Simulation summary

1. TaRh2Al (space group I4/mmm, No. 139), (100)-oriented surface, 10.1 Å film: r2SCAN+rVV10 work function φ 4.8 eV
2. Hf2MoZn2 (space group Cmmm), (100) surface, 5.4 Å film: BEEF-vdW work function φ 4.0 eV
3. ZrCuGe (space group P4/nmm, No. 129), (001)-oriented surface, 13.3 Å film: DFT-PBEsol work function φ 3.2 eV
4. Ti2CF2 MXene, sheet, 3 layers: rVV10 work function φ 4.9 eV
5. BaMg5Au2 (space group Immm, No. 71), (010)-oriented surface, 12.4 Å film: MVS work function φ 3.1 eV
6. Ba4As2O (space group I4mm), (100) surface, 7.6 Å film: DFT-PBEsol work function φ 2.5 eV
7. TiV5 (space group Cmmm, No. 65), (100)-oriented surface, 6.5 Å film: DFT (LDA) work function φ 5.0 eV
8. Sc6Cu5Zn (space group Cmmm, No. 65), (010)-oriented surface, 20.5 Å film: WC work function φ 2.9 eV